{"compound": "indium orthophosphate", "space_group": "I41/amd", "method": "DFT-r2SCAN", "mean electron mass [electron masses]": 0.36}
{"compound": "Cu2AlGaO4", "space_group": "Imm2", "system": "-0.5% biaxial strain in the (001) plane", "method": "r²SCAN+D4", "mean electron mass [electron masses]": 0.58}
{"compound": "hafnium(IV) oxide", "space_group": "C2/m", "method": "vdW-DF2", "mean electron mass [electron masses]": 2.11}
{"compound": "Ba5P4", "space_group": "Pnma", "system": "+0.8% uniaxial deformation along [001]", "method": "DFT-PBEsol", "remark": "doubtful", "mean electron mass [electron masses]": 1.55}
{"compound": "Li2PtF6", "space_group": "P42/mnm", "system": "+2% biaxial strain in the (001) plane", "method": "mBJ", "remark": "doubtful", "mean electron mass [electron masses]": 3.14}
{"compound": "Si3GeO8", "space_group": "R-3", "system": "(0001)-plane biaxial strain: -1.5%", "method": "DFT-PBEsol", "mean electron mass [electron masses]": 0.39}
{"compound": "Al2AsP", "space_group": "R3m", "method": "PBE+D3(BJ)", "mean electron mass [electron masses]": 0.33}
{"compound": "hafnium titanate", "space_group": "P-421m", "system": "+0.5% uniaxial deformation along [100]", "method": "DFT-PBE", "remark": "doubtful", "mean electron mass [electron masses]": 3.42}
{"compound": "AgLiF4", "space_group": "P21/c", "system": "under 5 GPa pressure", "method": "DFT-PBEsol", "remark": "doubtful", "mean electron mass [electron masses]": 5.10}
{"compound": "MgGeO2", "space_group": "Amm2", "method": "PBE+D3(BJ)", "mean electron mass [electron masses]": 0.34}
{"compound": "CdMg2ZnS3Se", "space_group": "Cm", "system": "+2.4% biaxial strain in the (001) plane, other dimensions held", "method": "PBEsol+D3(BJ)", "mean electron mass [electron masses]": 0.18}
{"compound": "ZrSnPb2O6", "space_group": "P4/mmm", "method": "DFT-PBEsol", "mean electron mass [electron masses]": 0.28}
{"compound": "InPS4", "space_group": "I-4", "method": "GLLB-SC", "mean electron mass [electron masses]": 0.48}
{"compound": "tetragonal PbTiO3", "space_group": "P4mm", "method": "DFT-PBEsol", "remark": "doubtful", "mean electron mass [electron masses]": 1.02}
{"compound": "TiSiC2", "space_group": "P63mc", "system": "-1.5% uniaxial strain along [1-100]", "method": "GLLB-SC", "mean electron mass [electron masses]": 0.50}
{"compound": "In3ScN4", "space_group": "Cm", "method": "DFT-r2SCAN", "mean electron mass [electron masses]": 0.15}
{"compound": "Al2Ga2InP5", "space_group": "R3m", "method": "DFT-PBEsol", "remark": "doubtful", "mean electron mass [electron masses]": 0.36}
{"compound": "Ge3Sn3N8", "space_group": "R-3m", "method": "DFT-PBEsol", "mean electron mass [electron masses]": 0.14}
{"compound": "Li3Te4SbO12", "space_group": "P1", "method": "DFT-PBE", "mean electron mass [electron masses]": 1.08}
{"compound": "Mg2PbSe2S", "space_group": "Cmc21", "method": "optB88-vdW", "mean electron mass [electron masses]": 0.97}
{"compound": "SnSi4Ge5", "space_group": "I-4", "system": "-0.5% uniaxial strain along [001]", "method": "DFT-r2SCAN", "remark": "doubtful", "mean electron mass [electron masses]": 0.27}
{"compound": "Mg3Se2S", "space_group": "Cmc21", "method": "DFT-PBEsol", "mean electron mass [electron masses]": 0.21}
{"compound": "Ge3C5", "space_group": "P-43m", "method": "DFT-PBEsol", "mean electron mass [electron masses]": 0.35}
{"compound": "Al2Sc3N5", "space_group": "Immm", "system": "+1.5% shear, axes [100] and [001]", "method": "DFT (LDA)", "remark": "doubtful", "mean electron mass [electron masses]": 0.34}
{"compound": "β-trisilicon tetranitride", "space_group": "P63/m", "system": "(0001)-plane biaxial strain: +0.75%", "method": "GFN1-xTB (tight binding)", "mean electron mass [electron masses]": 1.24, "expt.": "Si3N4 (amorphous): electron mass = 0.5 m_e (film, approximate value)"}
{"compound": "Al5C3N", "space_group": "P63/mmc", "system": "+1% uniaxial deformation along [0001]", "method": "MS2", "mean electron mass [electron masses]": 0.35}
{"compound": "Ga5AlAs6", "space_group": "R3", "method": "DFT-r2SCAN", "mean electron mass [electron masses]": 0.08}
{"compound": "rhombohedral BiAlO3", "space_group": "R3c", "system": "-0.75% biaxial strain in the (0001) plane", "method": "DFT-PBEsol", "mean electron mass [electron masses]": 0.39}
{"compound": "Nb2LiNaO6", "space_group": "R3", "system": "(11-20)-plane biaxial strain: -1.6%", "method": "revPBE", "mean electron mass [electron masses]": 1.03}
{"compound": "Al4PAs2Sb", "space_group": "Pm", "method": "LAK", "remark": "doubtful", "mean electron mass [electron masses]": 0.30}
{"compound": "HfSnSi2O8", "space_group": "Pmmm", "method": "mBJ", "mean electron mass [electron masses]": 0.39}
{"compound": "Ruddlesden-Popper distrontium stannate", "space_group": "I4/mmm", "method": "DFT-PBE", "mean electron mass [electron masses]": 0.35}